[DFT (PBEsol)] AsClLuNa, atomically thin sheet (remark: doubtful): IP = 5.02 eV
[DFT (r2SCAN)] ordered In₀.₅Ga₀.₅Te, atomically thin sheet (remark: doubtful): IP = 5.64 eV
[DFT (PBE)] Te₂W, atomically thin sheet, uniaxially strained by +3% along a shortest lattice vector: IP = 4.75 eV
[hybrid DFT (HSE06)] B₂NP, atomically thin sheet, uniaxially strained by -1.6% along a shortest lattice vector: IP = 5.24 eV
[DFT (PBE)] LiBiCl4, sheet: IP = 7.16 eV
[WC] S₂Zr, atomically thin sheet, in-plane strain: -1.5%, biaxial: IP = 6.92 eV
[rVV10] GeSb2Se4, sheet (remark: doubtful): IP = 5.74 eV
[DFT (PBEsol)] SSeSn, atomically thin sheet, in-plane strain: +2%, biaxial (remark: doubtful): IP = 6.53 eV
[DFT (PBE)] CoBr2, sheet, +1.5% biaxial strain in its plane: IP = 5.65 eV
[PW91] ordered Hf₀.₅Zr₀.₅S₂, atomically thin sheet, in-plane strain: -1.5%, biaxial: IP = 6.38 eV
[hybrid DFT (HSE06)] W2S3Se, sheet, -1% uniaxial strain in its plane, at right angles to a shortest lattice vector (remark: doubtful): IP = 5.69 eV
[DFT (LDA)] ITl, atomically thin sheet, in-plane strain: +6%, biaxial: IP = 5.68 eV